rhombohedral BiTlSeTe (space group R3m)
functional: DFT-r2SCAN
V/N: 33 A^3/atom

tetragonal strontium hafnium titanium oxide Sr₃HfTi₂O₉ (space group P4/mmm), (110)-plane biaxial strain: +1.6%
functional: TPSS
calculated direct gap E_g,dir: 2.116 eV